First-principles data

r2SCAN+D3(BJ) run on rhombohedral AuSTeY in R-3m, constrained to the LaAuSTe lattice finished: calculated band gap = 0.00 eV
TM run on Zr2PtPd in Cmmm, on the lattice of Ti2PtPd finished: density of states within about 0.2 eV of the Fermi level = 0.746 states/eV per atom, mean Fermi velocity = 5.849 10⁵ m/s
LDA run on trigonal Li2S2Sr in P-3m1 finished: mean electron effective mass = 0.65 electron masses
WC run on KTl2AlF6 in Fm-3m (remark: without LO-TO splitting) finished: highest zone-center phonon frequency = 575 cm⁻¹